ZrN (zirconium nitride) (P6$_{3}$/mmc) / r2SCAN+rVV10 / density ρ 7.28 g/cm^3 / formation energy ΔE$_{cp}$ relative to the most competing phases 24 meV per atom / cohesive energy 7.40 eV atom⁻¹ / electronic density of states at the Fermi level N(E$_{F}$) 0.34 per eV per atom [experiment: ZrN (NaCl type, Fm-3m): density 7.349 g/cm³ (X-ray density), cohesive energy 7.25 eV per atom]
La$_{3}$Mn$_{4}$Sn$_{4}$Sr (Pm) / r2SCAN+DMFT at 600 K with a fixed double counting, paramagnetic, from the conductivity under 0.5 eV / DMFT plasma frequency from the optical conductivity below 0.5 eV 2.51 eV
MoO3 (Ama2) / r2SCAN+U / density ρ 4.59 g/cm^3 / formation energy ΔE$_{cp}$ relative to the most competing phases 35 meV per atom [experiment: MoO3 (Pnma): density 4.696 g/cm³ (299 K)]
MgMo$_{2}$O$_{7}$ (magnesium dimolybdate) (Pa$\bar{3}$) / r2SCAN meta-GGA / rigidity modulus 22 GPa / Young's modulus E 53 GPa
O$_{4}$TaV (Cmmm) / r2SCAN+U / maximum on-site magnetic moment 1.54 μ_B / magnetization 0.00 T / energetic preference for ferromagnetism over the lowest-lying alternative ordering -5.8 meV per magnetic atom
Ga$_{2}$O$_{7}$Pd$_{2}$(401) slab (C2/m) / r2SCAN meta-GGA / surface energy 0.55 J/m^2
NaVO3 (R3c) / r2SCAN, of the electrons alone, at long wavelengths / birefringence 0.325 / index of refraction (n) 2.263 [experiment: NaVO3 (β, metamunirite, Pnma): refractive index 1.78 (at 589 nm, least principal value)]
AsBeLuTe (P3m1) / HSE06 hybrid DFT / computed min. direct gap 1.72 eV
N$_{3}$ScZr$_{3}$ (Cm), spin-orbit: if heavy / anisotropic Eliashberg theory in r2SCAN / T$_{c}$ (anisotropic Eliashberg, r2SCAN, any SOC correction included) 0.1 K
Cu$_{2}$GdO$_{4}$Y (P$\bar{3}$m1) / HSE06 hybrid DFT / computed min. direct gap 4.03 eV / bandgap calculated with spin–orbit coupling (SOC) 3.89 eV
CsTi3Bi5 (P6/mmm) / r2SCAN+rVV10 / cell volume per atom 30.3 Å3/atom
BeSe$_{4}$Zn$_{3}$ (P$\bar{4}$3m), temperature: 100 / r2SCAN meta-GGA / lattice contribution to the thermal conductivity at 100 K, maximized over direction (Boltzmann equation, r2SCAN functional) 61.48 W m⁻¹ K⁻¹ / Tr(κ$_{L}$)/3 of the isotopically pure material at 100 K (BTE, r2SCAN functional) 80.15 W m⁻¹ K⁻¹ / Γ$_{4ph}$/Γ$_{total}$ of heat-carrying phonons at 100 K (r2SCAN, BTE) 2.9 % / phonon MFP at 50% of cumulative κ$_{L}$ at 100 K from the Boltzmann transport equation with r2SCAN 759.1 nm / r2SCAN-BTE κ$_{l}$ ∥ a at 100 K 61.48 W m⁻¹ K⁻¹ / phonon thermal conductivity along b at 100 K from r²SCAN Boltzmann transport calculations 61.48 W m⁻¹ K⁻¹
ordered Mg$_{0.5}$Zn$_{0.5}$Al$_{2}$S$_{4}$ (F$\bar{4}$3m), temperature: 300 / Boltzmann equation in the hybrid HSE06 / orientationally averaged κ$_{ph}$ at T = 300 K from the BTE with HSE06 force constants 10.07 W m⁻¹ K⁻¹ / HSE06 Boltzmann-transport lattice thermal conductivity κ$_{l}$ along the poorest-conducting direction at 300 K 10.07 W m⁻¹ K⁻¹ / anisotropy factor κ$_{lat}$(max)/κ$_{lat}$(min) at T = 300 K from the BTE with the HSE06 hybrid functional 1.00 / mean relative phonon linewidth at 300 K (BTE, HSE06) 1.44 % / HSE06 BTE fraction of phonon thermal conductivity arising from intermode tunneling at 300 K 5.36 %
L10 HgPt(210) slab / DFT (PBEsol) / electron work function 4.75 eV
CuOTl (I$\bar{4}$m2), temperature: 600, bands: hse06, carriers: electrons, doping: 19 / perturbation theory (r2SCAN+U) / clamped-ion permittivity ε$_{∞}$ used for AMSET transport calculations 7.4
ordered Mg$_{0.5}$Zn$_{0.5}$S (P3m1) / r2SCAN meta-GGA / ΔH$_{f}$ -1.30 eV atom⁻¹
Co$_{25}$Ni$_{4}$ (I$\bar{4}$3m) / r2SCAN meta-GGA / maximum on-site magnetic moment 2.06 μ_B / magnetization 1.78 T / Fermi-level spin polarization magnitude 76 % / energetic preference for ferromagnetism over the lowest-lying alternative ordering 33 meV per magnetic atom
ordered Hf$_{0.25}$Zr$_{1.75}$O$_{3}$S (P2$_{1}$) / r2SCAN meta-GGA / density ρ 6.25 g/cm^3 / formation energy ΔE$_{cp}$ relative to the most competing phases 36 meV per atom / cohesive energy 7.08 eV atom⁻¹
Sr2Fe3Al9 (Cmcm), gap: HSE06, wavelength: 365, period: 100, width: 30, height: 150 / r2SCAN, with independent particles / 365 nm refractive index (RI) of the film 2.54 / imaginary refractive index k of the film at 365 nm 3.11
Ba$_{2}$CsPd$_{2}$Si$_{15}$ (I$\bar{4}$) / r2SCAN meta-GGA / ΔH$_{f}$ -0.23 eV atom⁻¹
BiF$_{16}$La$_{2}$Rb$_{4}$Sb(001) slab (P1) / r2SCAN meta-GGA / surface energy 0.42 J/m^2
In$_{3}$KMg$_{3}$Na$_{2}$Pb$_{3}$Se$_{12}$ (I222) / r2SCAN meta-GGA / computed bandgap energy 1.68 eV
Al$_{4}$LaLiSi$_{4}$ (P$\bar{3}$m1) / r2SCAN, with independent particles / imaginary refractive index k of the film at 365 nm 3.20 / 365 nm refractive index (RI) of the film 4.02
Ge$_{3}$SiSn$_{8}$ (P$\bar{4}$) / r2SCAN meta-GGA / rigidity modulus 29 GPa / Young's modulus E 73 GPa
B$_{2}$F$_{10}$Fe$_{4}$N$_{2}$Na (P2$_{1}$) / r2SCAN+U / cell volume per atom 11.9 Å3/atom
MgHfN2 (I41/amd) / r2SCAN meta-GGA / bulk modulus K 206 GPa
Cs$_{2}$ZrO$_{3}$ (cesium zirconate) (Cmcm) / r2SCAN+rVV10 / ΔH$_{f}$ -2.73 eV atom⁻¹
AlGe$_{2}$Ir$_{2}$ (P3m1) / r2SCAN+rVV10 / rigidity modulus 69 GPa / Young's modulus E 185 GPa
hübnerite (manganese tungstate), gap: HSE06, wavelength: 193, period: 100, width: 30, height: 125 / r2SCAN+U with the gap of HSE06, with independent particles / 193 nm refractive index (RI) of the film 2.28 / imaginary refractive index k of the film at 193 nm 1.17
BiCsO$_{6}$Sc$_{2}$(0001) slab (R$\bar{3}$) / r2SCAN meta-GGA / IP 4.52 eV
Hf$_{5}$O$_{18}$Ra$_{6}$Ti (C2/m) / r2SCAN meta-GGA / bulk modulus K 168 GPa
Ca$_{6}$N$_{14}$Ta$_{7}$($\bar{2}$31) slab (P$\bar{1}$) / r2SCAN meta-GGA / electron work function 2.05 eV